compound; space group; system; expt.; method; remark; result
GaPdSc; Pnma; neutral Ga monovacancy (VGa), Ga-rich; -; r2SCAN; -; "unrelaxed defect formation energy 2.44 eV; net moment change 0.0 Bohr magnetons"
WSeS (tungsten sulfoselenide); P6̄m2; neutral W monovacancy (VW), site 1d at 1/3 2/3 0.5, W-rich; -; r²SCAN+rVV10; -; energy of formation 5.64 eV
YOF (yttrium oxyfluoride); Pnma; -; YOF (rhombohedral, R-3m): density 5.23 g/cm³ (powder, X-ray density, X-ray diffraction); r2SCAN; -; "energy above the hull (EAH) 13 meV atom⁻¹; E_coh 6.81 eV atom⁻¹; density 5.26 g cm⁻³"
MgB₉N; R3̄m; neutral B monovacancy (VB), site 18h at 0.11 0.89 0.54, B-rich; -; r2SCAN; -; energy of formation 4.19 eV
MgY₂; Cmcm; (021) face, Mg termination above Y; -; r2SCAN; -; work function 3.11 eV
rock salt indium monotelluride; -; pair of In_Te and Te_In antisite defects, charge: 0; -; r²SCAN+rVV10; -; site-exchange energy for two neighboring atoms 1.39 eV
Bi₃AsSe₃; P2₁/m; (101̄) face, half a plane of Bi termination above Se, half a plane of As, half a plane of Bi and Bi; -; r²SCAN+rVV10; -; outward shift δz of outer Bi atoms with respect to mid-slab -0.28 Å
inverse spinel zinc orthostannate; Imma; Sn on the Zn site (SnZn), site 4c at 0.25 0.25 0.25; -; r²SCAN with HSE06 band edges; further charges may be stable; "ε(2+/+) − Ev 2.71 eV; Ec − ε(2+/+) 0.11 eV; ε(+/0) − Ev 2.79 eV; Ec − ε(+/0) 0.03 eV"